Computed values

crystal & space group & case & method & remark & result & experimental value \\
\hline
cubic Laves phase Be2Cu & - & - & optB88-vdW & - & theoretical band-gap energy 0.0 eV & - \\
H-BLaO3 & P2_1/m, monoclinic & under uniaxial strain of +1% in the [001] direction & PBE+D3 & - & electron band mass 2.68 m_e & - \\
GeSi2C2Sn & P3m1 & - & rev-vdW-DF2 & - & density of states N(E) averaged over approximately E_F ± 0.2 eV 0.319 states/eV per atom & - \\
C3GeO8 & C2, monoclinic & +1.5% equibiaxial strain in (001) & HSE06@PBE & - & theoretical minimum vertical band gap 6.495 eV & - \\
ordered TlGaSe1.5Te0.5 & P3m1, trigonal & - & HSE & - & theoretical band-gap energy 0.0 eV & - \\
AlGaN3Sc & C2/c, monoclinic & - & GGA-PBE & - & directionally averaged hole effective mass (harmonic mean) 0.520 m_e; modulus of rigidity (Hill average) 133.6 GPa; Hill-averaged Young's modulus 330.3 GPa & - \\
BaBi2MgSb2 & Cm, monoclinic & - & GGA-PBE & - & density of states N(E) averaged over approximately E_F ± 0.2 eV 0.420 states/eV per atom & - \\
ordered Si0.5Ge2.5N4 & Pm, monoclinic & +0.8% equibiaxial strain in (001) & GGA-PBE & - & electron band mass 0.26 m_e & - \\
ordered Hf0.8Ti0.2B & Immm, orthorhombic & - & PET-OMat-S (machine-learned potential) & without LO-TO splitting & highest-frequency Γ mode without LO–TO splitting 563 cm-1 & - \\
AlAs2Ga2N & P3m1, trigonal & - & GGA-PBEsol & - & density of states N(E) averaged over approximately E_F ± 0.2 eV 0.107 states/eV per atom & - \\
PtS8Ti3 & R-3m, rhombohedral & - & PET-MAD-S 1.6 (machine-learned potential) & without LO-TO splitting & highest-frequency Γ mode without LO–TO splitting 367 cm-1 & - \\
O3SrTi & R3m, rhombohedral & - & GGA-PBE & - & theoretical band-gap energy 2.1 eV & O3SrTi (Pm-3m): band gap 3.2 eV (298 K) \\
CaSi2 & Fm-3m, cubic & - & r²SCAN & - & density of states N(E) averaged over approximately E_F ± 0.2 eV 0.423 states/eV per atom; average Fermi velocity 6.032 10⁵ m/s; structural energy difference relative to the R-3m form 978.7 meV/atom & - \\
ordered Ga0.5Al0.5P0.5Sb0.5 & P3m1, trigonal & fixed GaAlAsSb cell & GGA-PBEsol & - & elastic tensor component C44 27.40 GPa & - \\
C3V2W & I4/mmm, tetragonal & - & MACE-MPA-0 (machine-learned potential) & - & modulus of rigidity (Hill average) 152.1 GPa; Hill-averaged Young's modulus 395.9 GPa; elastic tensor component C11 546.6 GPa; elastic tensor component C12 289.3 GPa; elastic tensor component C13 173.6 GPa; elastic tensor component C33 625.9 GPa & - \\
CoFe2Pt & Pmmm, orthorhombic & fixed Fe2PtPd cell & PW91 & - & density of states N(E) averaged over approximately E_F ± 0.2 eV 1.061 states/eV per atom; average Fermi velocity 2.965 10⁵ m/s; DOS spin polarization near E_F -68.37 %; max. atomic spin moment m_s 2.822 μB & - \\
ReS2Se2Ta & P3m1, trigonal & - & PBE+D3(BJ) & - & density of states N(E) averaged over approximately E_F ± 0.2 eV 0.751 states/eV per atom & - \\
CdHgSb & F-43m, cubic & fixed AgCdSb cell & GGA-PBEsol & - & frequency of the lowest Γ-point optical mode (negative values denote imaginary frequencies) 110.2 cm-1 & - \\
Sn3Si7 & R3m & - & GFN1-xTB (tight binding) & without LO-TO splitting & highest-frequency Γ mode without LO–TO splitting 467 cm-1 & - \\
CGe9 & Cm, monoclinic & - & GGA-PBEsol & - & density of states N(E) averaged over approximately E_F ± 0.2 eV 0.068 states/eV per atom & - \\
ordered Hg0.5Zn0.5S0.75Se0.25 & P3m1, trigonal & +1.2% equibiaxial strain in (11-20) & GGA-PBE & - & cell parameter a 4.100 Å; cell parameter along the c axis 27.37 Å; ρ 5.966 g/cm3; average nearest-neighbor distance ⟨d_NN⟩ 2.457 Å; minimum distance from Zn to its nearest neighbors 2.349 Å; distance from Zn to its farthest first-shell neighbor 2.511 Å & - \\
LaAlO3 & P3m1 & - & LDA & - & formation energy -3.1 eV/atom & La2Al2O6 (R-3c): formation enthalpy -3588 kJ/mol (298 K) \\
CdAg & Pm-3m & - & SevenNet-0 (machine-learned potential) & - & elastic tensor component C11 58.98 GPa; elastic tensor component C12 73.65 GPa; elastic tensor component C44 20.12 GPa & - \\
Fe2Mo & P6_3/mmc, hexagonal & - & GGA-PBE & doubtful & magnetic moment per atom 0.4 μB/atom & - \\